Calculations on Sr2Zn2As3 [C2/m] with r²SCAN yield a shear modulus of elasticity of 37 GPa and an E-modulus of 90 GPa. With r²SCAN, we obtain for the (210) face of Cd2SiO4 [Pnma] a surface energy per unit area of 0.69 J m⁻². With r²SCAN, we obtain for the (100) face of NaCl-type BaO a *H2O adsorption energy ΔE from r2SCAN of -0.75 eV. With HSE06, as a correction to r2SCAN+rVV10, we obtain for the (001) surface of AgIn2AsSe2 [I-4m2] a HSE06 ionisation potential (IP) for the lowest-energy facet of 5.45 eV and an E_vac − EC (HSE06) of 4.81 eV. Calculations on the (11-1) face of WSr3O6 [P21/c] with r²SCAN yield a surface energy per unit area of 0.99 J m⁻². With r²SCAN, we obtain for AgIr4B3 [Pmmm] a cell volume per atom of 11.9 A^3/atom. Calculations on tetragonal zircon VBiO4 [I41/amd] with r2SCANh yield a calculated band gap Eg of 3.60 eV. With r2SCAN+rVV10, we obtain for chalcopyrite Ga0.5Al0.5As a calculated band gap Eg of 1.73 eV. Calculations on Zr27PTe26 [P-6m2] with r²SCAN yield a cell volume per atom of 24.1 A^3/atom. With r²SCAN, we obtain for Mo4Nb5Ti2 [C2/m] an rms group velocity of electrons at the Fermi energy of 4.11 10⁵ m/s, an a-axis plasma energy ħω_p of 4.63 eV, a plasma frequency ωp along b of 6.34 eV and a c-axis plasma frequency of 4.92 eV. With r²SCAN, we obtain for Mo7AgBa24O48 [P-1] a cell volume per atom of 16.2 A^3/atom. Calculations on Sc5As4S [Immm] with r²SCAN yield a shear modulus of elasticity of 65 GPa and an E-modulus of 159 GPa. With r²SCAN, we obtain for metanatrolite (Al2Na2Si3O10) [C2] a shear modulus of elasticity of 32 GPa and an E-modulus of 78 GPa. Calculations on Ba7MgGe8O24 [P1] with HSE06 yield a calculated lowest direct bandgap of 5.27 eV, a calculated SOC-corrected band gap of 5.24 eV, a crystal density of 4.78 g/cc and an energy relative to competing phases of 57 meV/atom. Calculations on the (11-21) face of Sn2NiZr6 [P-62m] (without spin polarization) with r²SCAN yield a surface energy per unit area of 1.66 J m⁻². With r²SCAN, we obtain for the (01-12) surface of Sr3Al2O6 [R32] a surface energy per unit area of 1.20 J m⁻².